Calculated properties

isolated neutral Ta–Re atom pair, ΔE = E_pair − ΣE_atom, lowest electronic state identified by scalar-relativistic PBE0 (remark: not checked against measurements) => interatomic potential energy U(r) at r = 0.45 Å 7235.6 eV, interatomic potential energy U(r) at r = 0.5 Å 5082.3 eV, interatomic potential energy U(r) at r = 0.6 Å 2569.1 eV, interatomic potential energy U(r) at r = 0.7 Å 1381.0 eV, interatomic potential energy U(r) at r = 0.8 Å 776.9 eV, interatomic potential energy U(r) at r = 0.9 Å 447.9 eV
P21/c monoclinic ZrO2 with 6.25% La and 6.25% Gd cation-site substitution and 3.12% compensating O-site vacancies, relaxed lattice parameters and positions (zero stress), one Zr28La2Gd2O62 SQS, no configurational averaging by r2SCAN+rVV10 (remark: not checked against measurements; the polar phase is strongly distorted) => ΔE vs. Pca2_1 -0.5 meV per formula unit
Mo(110) (clean surface), reaction Ru(tmm)(CO)3 → C7H5O3Ru* + H* (by C-H scission; Ru(tmm)(CO)3 = tricarbonyl(trimethylenemethane)ruthenium) at a full inhibitor layer of acetylacetone (enol) (bound by Hacac → C5H7O2* + ½ H2; 3.3 per nm²), less one molecule per cell,, 1.54 nm² of surface per supercell by r2SCAN+rVV10 => Bader net atomic charge of the reacting C at the saddle point -0.53 e, Bader net atomic charge of the reacting H at the saddle point -0.11 e
a single Mo adatom on Cu(100) with a quarter monolayer of S by r2SCAN+rVV10 (remark: this method missed its lab check on metal adatoms; the adatom is metastable, as it's lower once it enters or rearranges the surface; functionals disagree on its spin; the added element's arrangement is assumed) => Eb of the adatom relative to the free atom (negative = bound) -3.484 eV
ion-pair production in the gas phase (e + SiF2(OH)2 → SiF2(OH)⁺ + OH⁻ + e) by ωB97M-V//ωB97X-D3(BJ) (remark: not checked against measurements) => thermodynamic threshold energy at 0 K 12.35 eV
cyclo[CH2CH2CH2CH2CHCH] adsorbed on W(110) by rev-vdW-DF2 (remark: this method missed its lab check on binding energies) => free energy of adsorption with harmonic vibrational contributions at 200 °C and 10 Pa -0.59 eV, free energy of adsorption with harmonic vibrational contributions at 300 °C and 10 Pa -0.31 eV, free energy of adsorption with harmonic vibrational contributions at 400 °C and 10 Pa -0.04 eV
substitutional N at the O site in a-InGaZnO with In:Ga:Zn = 2:1:1, O site originally coordinated by two Ga (1.86, 1.88 Å), one Zn (2.10 Å) and one In (2.14 Å) by DD-PBE0 (remark: a learned potential made the glass; not checked against measurements, and a related check on crystals missed; a single hole may be bound too weakly; one site in one model) => effective two-electron correlation energy (U_eff) -1.10 eV
Ru(0001) with 1 ML of H in fcc hollow sites, HfCl4 adsorbed, 1.01 nm² of surface per supercell by r2SCAN+rVV10 (remark: not checked against measurements) => E_ads of the molecule (negative = bound) -0.50 eV